Computed values

D03 trimanganese silicide | GGA-PBEsol (remark: doubtful) | density of electronic states g(E) within roughly 0.2 eV on either side of the Fermi level: 0.925 states/eV per atom | avg. Fermi velocity vF: 1.829 10⁵ m/s | electron spin polarization in an energy window around EF: 74.95 % | largest local spin magnetic moment μ_spin: 2.202 Bohr magnetons; vs experimental value: ordered moment = 1.7 μB (DO3, for Mn, B site, neutron diffraction)
Ni₃TeP₃Cl₃ in R3, +0.8% uniaxial deformation along [0001] | PBE+D3(BJ) | density of electronic states g(E) within roughly 0.2 eV on either side of the Fermi level: 0.649 states/eV per atom | ΔE vs. the undeformed cell: 0.103 meV atom⁻¹ | axial stress under uniaxial loading (tensile positive): 0.246 GPa
NaTi2CSb in P4/mmm | WC | density of electronic states g(E) within roughly 0.2 eV on either side of the Fermi level: 0.816 states/eV per atom
A15 Nb3Ge in Pm-3n | GGA-PBE | density of electronic states g(E) within roughly 0.2 eV on either side of the Fermi level: 1.343 states/eV per atom
Bi (bismuth) in Im3̄m | SCAN | density of electronic states g(E) within roughly 0.2 eV on either side of the Fermi level: 0.621 states/eV per atom | avg. Fermi velocity vF: 14.06 10⁵ m/s
C15 SrIr₂, +2% isotropic strain within the (001) plane | GGA-PBE | density of electronic states g(E) within roughly 0.2 eV on either side of the Fermi level: 1.045 states/eV per atom
ZrTiSi₂ in Pmn2₁, -2.4% (001) biaxial strain, out-of-plane dimension fixed | GGA-PBEsol | density of electronic states g(E) within roughly 0.2 eV on either side of the Fermi level: 0.301 states/eV per atom
AgGaSSe, ultrathin sheet | GGA-PBE | density of electronic states g(E) within roughly 0.2 eV on either side of the Fermi level: 0.761 states/eV per atom | average in-plane Young's modulus of the sheet: 21.47 N/m
ErS in Fm-3m | GGA-PBE (remark: not the ground state) | density of electronic states g(E) within roughly 0.2 eV on either side of the Fermi level: 3.610 states/eV per atom | avg. Fermi velocity vF: 0.606 10⁵ m/s | electron spin polarization in an energy window around EF: -94.40 % | Voigt–Reuss–Hill shear modulus: 53.59 GPa | isotropic Young's modulus in the Voigt–Reuss–Hill (VRH) scheme: 127.5 GPa | elastic stiffness constant C11: 184.2 GPa
simple cubic tin | GGA-PBEsol (remark: doubtful) | density of electronic states g(E) within roughly 0.2 eV on either side of the Fermi level: 0.572 states/eV per atom | avg. Fermi velocity vF: 13.47 10⁵ m/s
B1 lanthanum monotelluride | GGA-PBEsol | density of electronic states g(E) within roughly 0.2 eV on either side of the Fermi level: 0.670 states/eV per atom | avg. Fermi velocity vF: 6.624 10⁵ m/s
W₂HfMoS₄Se₄, ultrathin sheet | LDA | density of electronic states g(E) within roughly 0.2 eV on either side of the Fermi level: 0.400 states/eV per atom
MnVAsSb in P3m1 | GGA-PBEsol | density of electronic states g(E) within roughly 0.2 eV on either side of the Fermi level: 0.745 states/eV per atom | avg. Fermi velocity vF: 2.141 10⁵ m/s | electron spin polarization in an energy window around EF: -12.82 % | largest local spin magnetic moment μ_spin: 2.744 Bohr magnetons
Ti₂WMoSi₄ in Pm, +2% isotropic strain within the (001) plane | GGA-PBE | density of electronic states g(E) within roughly 0.2 eV on either side of the Fermi level: 0.464 states/eV per atom | ΔE vs. the undeformed cell: 10.42 meV atom⁻¹ | avg. in-plane stress (+ = tension): 5.966 GPa
NiAs-type IrSn | optB88-vdW | density of electronic states g(E) within roughly 0.2 eV on either side of the Fermi level: 0.399 states/eV per atom | avg. Fermi velocity vF: 7.695 10⁵ m/s
NbMoS₄ in Pm | r²SCAN+rVV10 | density of electronic states g(E) within roughly 0.2 eV on either side of the Fermi level: 0.441 states/eV per atom
RuIrSi4 in P4/mmm | r²SCAN | density of electronic states g(E) within roughly 0.2 eV on either side of the Fermi level: 0.503 states/eV per atom
TiWCB in R3m, on the lattice of TiWCN | RPBE | density of electronic states g(E) within roughly 0.2 eV on either side of the Fermi level: 0.361 states/eV per atom | avg. Fermi velocity vF: 4.631 10⁵ m/s
T′-phase praseodymium cuprate, under an applied pressure of 5 GPa | GGA-PBE | density of electronic states g(E) within roughly 0.2 eV on either side of the Fermi level: 1.678 states/eV per atom | electron spin polarization in an energy window around EF: 95.51 % | largest local spin magnetic moment μ_spin: 1.697 Bohr magnetons; vs experimental value: Pr2CuO4 (I4/mmm) at ambient pressure: ordered moment = 0.4 μB (for Cu, neutron scattering)
Sr₂HfNbO₆ in P4/mmm | GGA-PBE | density of electronic states g(E) within roughly 0.2 eV on either side of the Fermi level: 0.214 states/eV per atom
WC-type niobium nitride, +3% isotropic strain within the (0001) plane | LAK | density of electronic states g(E) within roughly 0.2 eV on either side of the Fermi level: 0.081 states/eV per atom
CoNi2Cu2 in R3m | GGA-PBEsol | density of electronic states g(E) within roughly 0.2 eV on either side of the Fermi level: 0.958 states/eV per atom | electron spin polarization in an energy window around EF: -52.03 % | largest local spin magnetic moment μ_spin: 1.634 Bohr magnetons
MoC in P63/mmc | LDA | density of electronic states g(E) within roughly 0.2 eV on either side of the Fermi level: 0.331 states/eV per atom | energy per atom referenced to the P3m1 structure: -180.7 meV atom⁻¹
PtMoSeTe₃, ultrathin sheet | r²SCAN+rVV10 | density of electronic states g(E) within roughly 0.2 eV on either side of the Fermi level: 0.636 states/eV per atom
Hf2NbMoN4 in P3m1, -0.8% biaxial strain in the (0001) plane | GGA-PBE | density of electronic states g(E) within roughly 0.2 eV on either side of the Fermi level: 0.457 states/eV per atom | ΔE vs. the undeformed cell: 2.091 meV atom⁻¹ | avg. in-plane stress (+ = tension): -3.949 GPa
ZrCo₂ in Fd3̄m | r²SCAN | density of electronic states g(E) within roughly 0.2 eV on either side of the Fermi level: 1.209 states/eV per atom | Voigt–Reuss–Hill shear modulus: 95.61 GPa | isotropic Young's modulus in the Voigt–Reuss–Hill (VRH) scheme: 247.8 GPa | elastic stiffness constant C11: 308.0 GPa | elastic stiffness constant C12: 150.0 GPa | elastic stiffness constant C44: 108.6 GPa; vs experimental value: C11 = 233 GPa
CoPtSn₄ in P4/mmm | GGA-PBEsol | density of electronic states g(E) within roughly 0.2 eV on either side of the Fermi level: 0.348 states/eV per atom
Sn₂CGe in Pmn2₁, under an applied pressure of 3 GPa | r²SCAN | density of electronic states g(E) within roughly 0.2 eV on either side of the Fermi level: 0.068 states/eV per atom
Hf2Nb3N5 in R-3m | GGA-PBEsol | density of electronic states g(E) within roughly 0.2 eV on either side of the Fermi level: 0.399 states/eV per atom
Zr₅Al₂C₃ in R3̄m, +0.8% isotropic strain within the (112̄0) plane | AM05 | density of electronic states g(E) within roughly 0.2 eV on either side of the Fermi level: 0.309 states/eV per atom
HfTiSi₂ in P2₁/m | BLYP | density of electronic states g(E) within roughly 0.2 eV on either side of the Fermi level: 0.268 states/eV per atom
NbMoN₂ in P3m1, under an applied pressure of 8 GPa | GGA-PBEsol | density of electronic states g(E) within roughly 0.2 eV on either side of the Fermi level: 0.621 states/eV per atom